DD-PBE0 on HSE06 geometries run on α-gallium nitride, Fe(Ga)–Cd(Ga) pair, charge -1, spin 5/2, about Cs symmetry, nucleus: Ga with 4 N at 1.90 to 1.95 Å, 3.24 Å from the atom with the most spin, mean of 2 alike (remark: the isotropic part lacks core polarization) finished: A_iso(⁶⁹Ga) = 6.47 MHz, Ga-69 dipolar hyperfine constant A_dip (A∥ = A_iso + 2A_dip) = 0.89 MHz